{"formula": "trigonal HfN3NbTa", "sg": "P3m1", "xc": "r²SCAN", "density of states N(E) averaged over approximately EF ± 0.2 eV [states/eV per atom]": 0.402}
{"formula": "SnV2Te3Se3", "sg": "P3m1", "xc": "r2SCAN+D3(BJ)", "density of states N(E) averaged over approximately EF ± 0.2 eV [states/eV per atom]": 0.695, "spin polarisation near the Fermi level [%]": 48.11, "largest local magnetic moment (spin contribution) [μ_B]": 1.549}